crystal & symmetry & theory & formation enthalpy [eV atom⁻¹] \\
\hline
NpOs2Si2 (neptunium osmium silicide) & I4/mmm, no. 139 & rMS-RPBEl & -0.28 \\